unsupported 8-cation-layer (101) slab cleaved from ferroelectric o-Hf0.5Zr0.5O2 (Pca21), polar axis c, Hf and Zr in alternate planes, with 3 NH3 taken up on each face per 37 Å² cell / PBEsol on r2SCAN+rVV10 geometries (remark: not checked against measurements; includes the effect of the field from its faces' net charge; it may have no barrier to the lower form; only metastable) / slab energy in excess of the bulk crystal and free NH3 at 0 K, divided by the total area of both surfaces: 0.508 J m-2 / energy measured from the monoclinic (P21/c) bulk and a reservoir of free NH3 at 0 K: 201.0 meV per cation